First-principles data

CaSb2O4 in C2/m, electrons by HSE06 + spin-orbit coupling -> Seebeck coefficient at 300 K (doping 1e+18 per cm³) -583 μV/K, Seebeck coefficient at 300 K (doping 1e+19 per cm³) -385 μV/K, Seebeck coefficient at 300 K (doping 1e+20 per cm³) -192 μV/K, Seebeck coefficient at 300 K (doping 1e+21 per cm³) -53 μV/K
orthorhombic O1 Pb1 in Pnma, No. 62, at 300 kelvin by r2SCAN+rVV10 -> lattice thermal conductivity within one 100 nm grain (a) 0.64 W/(m K), lattice thermal conductivity within one 100 nm grain (b) 5.0 W/(m K), lattice thermal conductivity within one 100 nm grain (c) 3.6 W/(m K)
BiNbO4 in I41/a by HSE06 -> electronic permittivity 5.47, refractive index 2.34, birefringence 0.109, reflectance below the gap 0.161, electronic polarisability 11.5 Å³ per formula unit
orthorhombic Ba1 O4 Y2 in Cmcm, No. 63, free holes by HSE06 + spin-orbit coupling -> Seebeck coefficient at 600 K (doping 1e+18 per cm³) 818 μV/K, Seebeck coefficient at 600 K (doping 1e+19 per cm³) 620 μV/K, Seebeck coefficient at 600 K (doping 1e+20 per cm³) 422 μV/K, Seebeck coefficient at 600 K (doping 1e+21 per cm³) 226 μV/K